Calculated properties

* perovskite BaTiO3 with 1 Ca for Ba and 1 Zr for Ti in 8 formula units, one quasi-random cell, stress-free, space group R3m: r2SCAN+rVV10 (remark: not checked against measurements) average distance from Zr to its bonded neighbors 2.084 Å, minimum first-shell bond length R_min of Zr 2.056 Å, effective number of neighbours coordinating zirconium 6, Δr_max(Zr) from the ideal site 0.08 Å, Δr_max(O) from the ideal site 0.09 Å
* monoclinic (P21/c) ZrO2 with V on 12.5% of the cation sites and N on 6.25% of the anion sites, stress-free, one quasi-random Zr28V4O60N4 cell: r2SCAN+rVV10 mean bond length at Zr sites 2.132 Å